DFT results

RaNiAtO6 (space group C2) | r2SCAN+U | electric field gradient V$_{zz}$ at Ra -35.2 ×10²¹ V/m² | quadrupole asymmetry parameter for radium 0.17 | electric field gradient V$_{zz}$ at Ni -5.32 ×10²¹ V/m² | quadrupole asymmetry parameter for nickel 0.28 | Ni quadrupolar coupling constant C$_{Q}$ (absolute value) 20.8 MHz | highest-frequency Ni NQR line 10.6 MHz